Calculated properties

tetragonal Sn2GeSi (P-4m2, tetragonal), neutral Si-on-Ge antisite, 32-atom cell, μi = μi(pure element) by DFT-PBEsol => energy of formation 0.22 eV
tetragonal TiHfCN (P4/mmm, tetragonal) by PET-MAD-S 1.6 (machine-learned potential) => cell volume per atom 11.0 Å³ per atom
Heusler Co2MnSi(110) surface (Fm-3m, cubic), 5.8 Å slab by DFT-PBE => net magnetic moment μ 1.04 μB per atom
ilmenite-type LN(11-20) surface, 7.8 Å slab by HSE06@PBE => valence band maximum below the vacuum level 8.18 eV
ZrSeTe, two-dimensional structure by DFT-PBEsol => electron work function 4.95 eV
monoclinic Bi4SSeTe4 (C2/m, monoclinic), two-dimensional structure, 2 layers thick by DFT (LDA) => valence band maximum below the vacuum level 5.17 eV
GeSi2N4 (Cc), neutral Ge vacancy, 28-atom cell, from the pure elements by DFT-PBE => energy of formation 7.93 eV
PbSiSn2 (Cm) by PET-OMat-S (machine-learned potential) => cell volume per atom 33.7 Å³ per atom
monoclinic Al4HfZrC5 (Cm, monoclinic) by DFT-PBE => lattice parameter a 5.789 Å, b 3.342 Å, unit-cell edge length c 13.82 Å
wurtzite magnesium telluride (P6_3mc, hexagonal), neutral interstitial Li atom, supercell size: 36 atoms, chemical potential limit: Te-rich by PET-OMat-S (machine-learned potential) => energy of formation -0.06 eV
trigonal Sn5SiGe6 (P31m, trigonal), neutral missing Ge atom (site 1 of 3), 36-atom supercell by DFT-PBE (remark: doubtful) => calculated E_gap (HOMO-LUMO) 0.000 eV
Janus SnSSe (P3m1), sheet, 5 layers by r²SCAN+D3(BJ) => effective mass of electrons 0.35 m_e